Simulation summary

formula & system & method & remark & result \\
\hline
V_O + 2H defect close to the β-Ga2O3(-201)/amorphous SiO2 interface & depth 1.0 Å in β-Ga2O3 (from interface 1) & r2SCAN & one site in one model; a metastable level in HSE06; the passivant doesn't stay bonded at the defect; the defect moves or rebonds away from this site; a nearby site is lower; a lower state of another sort isn't counted; includes a wider rearrangement of the stack; its depth differs with its charge; the same calculation in HSE06 missed its lab check & thermodynamic transition level ε(+4/+3) relative to the β-Ga2O3 VBM 1.44 eV \\
V_O + H near the interface of amorphous Al2O3 on beta-Ga2O3(-201) & within non-crystalline Al2O3, 3.1 Å from interface no. 1 & HISS & one site in one model; a metastable level in HSE06; the passivant doesn't stay bonded at the defect; the same calculation in HSE06 missed its lab check & thermodynamic transition level ε(+2/+1) relative to the β-Ga2O3 VBM 2.29 eV \\